Calculated properties

Formula; Space group; System; Theory; Result; experiment
Pb2MgWO6; Fm-3m; -; DFT-r2SCAN; formation energy -2.08 eV/atom; -
CrCl₂; #141; -; r²SCAN+U; net magnetization 0.00 μB/atom; -
Be₂Hf; #191; -; DFT-PBE; "crystal density 8.29 g/cm^3; ΔE vs. competing phases 12 meV/atom; cohesive energy per atom 4.79 eV/atom; DOS at the Fermi level 0.54 per eV per atom"; density 8.322 g/cm³ (X-ray density)
MgNa₂S₂; #164; -; r²SCAN+rVV10; "crystal density 2.25 g/cm^3; ΔE vs. competing phases 136 meV/atom; cohesive energy per atom 3.36 eV/atom"; -
Th₅Y₂O₁₃; #1; compare: mixture; RPBE; GGA-RPBE energy gap 3.96 eV; -
PbIr₄La; #216; -; DFT-r2SCAN; "crystal density 16.49 g/cm^3; ΔE vs. competing phases 122 meV/atom; cohesive energy per atom 6.14 eV/atom; DOS at the Fermi level 1.21 per eV per atom"; -
Sn₃CoMn₂; #65; -; DFT-r2SCAN; net magnetization 1.34 μB/atom; -
LiCoAlO4; C2/c; -; r²SCAN+U; "highest magnetic moment on any atom 1.01 μ_B; magnetisation μ_0M 0.00 T; ferromagnetic stabilization energy relative to the lowest competing magnetic order -5 meV per magnetic atom"; -